Compound & Space group & Method & Formation enthalpy [eV/atom] \\
\hline
hexagonal Ba-Fe-Al compound BaFe$_2$Al$_9$ & P6/mmm, #191 & DFT (r2SCAN) & -0.27 \\
orthorhombic scandium palladium sulfide (Sc$_2$PdS) & Cmcm, #63 & r²SCAN+rVV10 & -1.49 \\
hexagonal Rh$_{3}$NdB$_{2}$ & P6/mmm & DFT (r2SCAN) & -0.73 \\
hexagonal Ta-Al compound Ta$_4$Al$_3$ & P6/mmm, #191 & DFT (r2SCAN) & -0.26 \\
ZrMoN2 & P63/mmc & r²SCAN+rVV10 & -1.02 \\
Zn2GeSiN4 & Pmn21 & DFT (r2SCAN) & -0.61 \\
monoclinic strontium gallium phosphide (Sr$_3$Ga$_2$P$_4$) & C2/c, #15 & r²SCAN+rVV10 & -1.06 \\
hexagonal Ca-Cu-Pb compound Ca$_5$CuPb$_3$ & P6$_3$/mcm, #193 & DFT-PBEsol & -0.45 \\
ZrTaNi6 & P-6m2 & DFT (r2SCAN) & -0.38 \\
triclinic BaAs$_2$S$_4$ & P1, #1 & r²SCAN+rVV10 & -0.83 \\
monoclinic thallium manganese fluoride (TlMnF$_4$) & C2/c, #15 & r²SCAN+U & -2.57 \\
orthorhombic aluminum titanium oxide (AlTi$_2$O$_5$) & Cmcm, #63 & hybrid DFT (HSE06) & -3.14 \\
orthorhombic Ac-Hg-In compound AcHg$_2$In & Cmcm, #63 & r²SCAN+rVV10 & -0.51 \\
tetragonal Nb-Sn compound Nb$_2$Sn & I4/mmm, #139 & DFT (r2SCAN) & -0.19 \\
Zr7O11N2 & P1 & DFT (r2SCAN) & -3.37 \\
orthorhombic praseodymium rhenium silicide (PrRe$_4$Si$_2$) & Cmmm, #65 & DFT-PBEsol & -0.43 \\